DFT results

Crystal  Space group  Functional  Shear modulus [GPa]  Young's modulus [GPa]  Poisson ratio  Density [g/cm³]  Hydrostatic bulk modulus [GPa]  Universal anisotropy index
Mg3Zr2In3  Pmmm, no. 47  r2SCAN  53.8  130  0.21  5.82  75.4  0.13
SrMgAu4Zn2  R-3m, no. 166  r2SCAN  21.3  58.0  0.36  10.7  67.9  2.8
ScCo4Sn6  I-42m, no. 121  r2SCAN  56.7  146  0.29  8.16  114  0.39
Ca2CuRuO6  P2_1/c, no. 14  r2SCAN  74.0  193  0.30  5.11  164  0.14
MnAs2O7  P2_1, no. 4  r2SCAN+U  34.1  87.2  0.28  4.00  58.2  2.4
FePt4  R-3m  r2SCAN  73.4  200  0.36  18.8  247  1.3
Co5Ir  C2/m, no. 12  r2SCAN  103  267  0.29  11.6  215  1.3
SrGa2Al6  P4/mmm  r2SCAN  32.8  85.1  0.30  3.82  70.1  0.25